First-principles data

With LDA, we obtain for the intermetallic TaMo₄(010) surface (space group Fmmm, no. 69) (4.5 Å film) an avg. NN distance rNN of 2.540 Å, a slab thickness between the outermost nuclei of 2.366 Å and a shortest interatomic distance d_min of 2.467 Å.
Calculations on the Si₂CGe(112̄0) surface (space group R3m, no. 160) (7.1 Å film) with PBE yield an avg. NN distance rNN of 2.009 Å, a slab thickness between the outermost nuclei of 6.534 Å and a shortest interatomic distance d_min of 1.822 Å.
Calculations on the (001) surface of rutile-type CaBr2 (space group P42/mnm) (6.6 Å film) with SCAN yield a conduction band minimum below the vacuum level of 1.81 eV.
Calculations on the (112̄0) surface of CaAl₂Si₂ (calcium aluminum silicide) (space group P3̄m1, no. 164) (6.2 Å film) with PBE yield a γ_surf of 0.93 J m⁻².